| formula | symmetry | functional | result |
|---|---|---|---|
| LaSr2AgSe4 | P2/m | PBEsol | incompressibility 52 GPa |
| K4Br2IClF4 | Amm2 | r2SCAN | mass density 3.146 g/cm³; mean NN distance 2.487 Å; lattice parameter a 5.438 Å; lattice constant b 5.452 Å; c 19.75 Å; avg. NN distance at the K site (5 neighbors) 2.710 Å |
| ScSb2Se3SBr | Cm | PBEsol | incompressibility 29 GPa |
| SnCaAu2S3Te | Cm | WC | volume per atom 26.0 Å³/atom |